Calculated properties

hexagonal HfZrSO [P-6m2, hexagonal], 2 + 2 superlattice
functional: DFT (PBEsol)
density: 9.213 g/cm³
mean distance to the nearest neighbour: 2.418 Å
lattice constant a: 3.180 Å
lattice constant c: 13.08 Å
mean distance from Zr to its 6 nearest neighbours: 2.473 Å
mean distance from Hf to its 6 nearest neighbours: 2.447 Å

CdZnSeS [P3m1]
functional: DFT (PBEsol)
density: 5.129 g/cm³
mean distance to the nearest neighbour: 2.438 Å
lattice constant a: 4.009 Å
lattice constant c: 6.716 Å
mean distance from S to its 4 nearest neighbours: 2.430 Å

tetragonal CaLa [P4/nmm, tetragonal], 2 + 2 superlattice
functional: DFT (PBEsol)
density: 3.974 g/cm³
mean distance to the nearest neighbour: 3.632 Å
lattice constant a: 3.717 Å
lattice constant c: 10.82 Å
mean distance from Ca to its 12 nearest neighbours: 3.814 Å
mean distance from La to its 12 nearest neighbours: 3.697 Å

trigonal ordered ZnTe<sub>0.25</sub>S<sub>0.25</sub>Se<sub>0.5</sub> [P3m1, trigonal], 2 + 2 superlattice
functional: DFT (r2SCAN)
density: 5.150 g/cm³
mean distance to the nearest neighbour: 2.435 Å
lattice constant a: 4.035 Å
lattice constant c: 26.48 Å
mean distance from S to its 4 nearest neighbours: 2.403 Å
mean distance from Te to its 4 nearest neighbours: 2.580 Å

InGaAsP [Pmm2], 3 + 3 superlattice
functional: DFT (PBE)
density: 4.819 g/cm³
mean distance to the nearest neighbour: 2.508 Å
lattice constant a: 4.124 Å
lattice constant b: 4.133 Å
lattice constant c: 17.62 Å
mean distance from Ga to its 4 nearest neighbours: 2.471 Å

tetragonal NbW [P4/nmm, tetragonal], 4 + 4 superlattice
functional: DFT (PBE)
density: 13.49 g/cm³
mean distance to the nearest neighbour: 2.792 Å
lattice constant a: 3.229 Å
lattice constant c: 13.06 Å
mean distance from W to its 8 nearest neighbours: 2.779 Å
mean distance from Nb to its 8 nearest neighbours: 2.836 Å

triclinic Pd<sub>4</sub>BiAs<sub>2</sub>PBr<sub>4</sub> [P1, triclinic], 1 + 1 superlattice
functional: DFT (PBE)
density: 6.526 g/cm³
mean distance to the nearest neighbour: 2.446 Å
lattice constant a: 6.015 Å
lattice constant b: 6.778 Å
lattice constant c: 7.088 Å
mean distance from P to its 4 nearest neighbours: 2.344 Å

orthorhombic FeCoNi<sub>2</sub>B<sub>4</sub> [Pmm2, orthorhombic], 2 + 2 superlattice
functional: DFT (LDA)
density: 7.568 g/cm³
mean distance to the nearest neighbour: 1.930 Å
lattice constant a: 2.829 Å
lattice constant b: 2.975 Å
lattice constant c: 14.36 Å
mean distance from Fe to its 7 nearest neighbours: 2.095 Å

trigonal GaAlBiSb [P3m1, trigonal], 1 + 1 superlattice
functional: DFT (PBEsol)
density: 5.856 g/cm³
mean distance to the nearest neighbour: 2.690 Å
lattice constant a: 4.394 Å
lattice constant c: 7.250 Å
mean distance from Bi to its 4 nearest neighbours: 2.720 Å
mean distance from Sb to its 4 nearest neighbours: 2.681 Å

tetragonal ordered LaAl<sub>0.5</sub>Ga<sub>0.5</sub>O<sub>3</sub> [P4/mmm, tetragonal], 2 + 2 superlattice
functional: DFT (PBEsol)
density: 6.997 g/cm³
mean distance to the nearest neighbour: 2.057 Å
lattice constant a: 3.822 Å
lattice constant c: 15.29 Å
mean distance from Al to its 6 nearest neighbours: 1.895 Å
mean distance from Ga to its 6 nearest neighbours: 1.927 Å

monoclinic CoNiGeSi [Pm, monoclinic], 1 + 1 superlattice
functional: DFT (PBE)
density: 7.126 g/cm³
mean distance to the nearest neighbour: 2.312 Å
lattice constant a: 5.342 Å
lattice constant b: 3.222 Å
lattice constant c: 5.912 Å
β of the conventional cell: 90.28 °

orthorhombic ordered Hf<sub>0.5</sub>Ti<sub>0.5</sub>VSi<sub>4</sub> [Amm2, orthorhombic]
functional: DFT (PBEsol)
density: 5.530 g/cm³
mean distance to the nearest neighbour: 2.475 Å
lattice constant a: 7.153 Å
lattice constant b: 3.501 Å
lattice constant c: 13.26 Å
mean distance from V to its 10 nearest neighbours: 2.591 Å

tetragonal ordered Hf<sub>0.5</sub>Ti<sub>0.5</sub>O<sub>2</sub> [P-42<sub>1</sub>m, tetragonal], 2 + 2 superlattice
functional: DFT (PBEsol)
density: 7.088 g/cm³
mean distance to the nearest neighbour: 1.969 Å
lattice constant a: 4.704 Å
lattice constant c: 6.149 Å
mean distance from Ti to its 6 nearest neighbours: 1.971 Å
mean distance from Hf to its 6 nearest neighbours: 2.065 Å
measured: Hf0.5Ti0.5O2 (Pbcn): density = 7.21 g/cm³

hexagonal ZrMoN<sub>2</sub> [P-6m2, hexagonal]
functional: DFT (LDA)
density: 8.469 g/cm³
mean distance to the nearest neighbour: 2.168 Å
lattice constant a: 2.966 Å
lattice constant c: 5.540 Å
mean distance from Zr to its 6 nearest neighbours: 2.276 Å

trigonal Co<sub>3</sub>Ni<sub>3</sub>N<sub>2</sub> [P312, trigonal], 2 + 2 superlattice
functional: DFT (PBEsol)
density: 8.456 g/cm³
mean distance to the nearest neighbour: 1.842 Å
lattice constant a: 4.491 Å
lattice constant c: 8.566 Å
mean distance from Ni to its 2 nearest neighbours: 1.865 Å
mean distance from Co to its 2 nearest neighbours: 1.841 Å

monoclinic ordered Hf<sub>0.25</sub>Zr<sub>0.25</sub>Ti<sub>0.5</sub>Ge [P2/m, monoclinic], 2 + 2 superlattice
functional: DFT (PBEsol)
density: 7.997 g/cm³
mean distance to the nearest neighbour: 2.686 Å
lattice constant a: 4.712 Å
lattice constant b: 3.801 Å
lattice constant c: 15.21 Å
β of the conventional cell: 90.11 °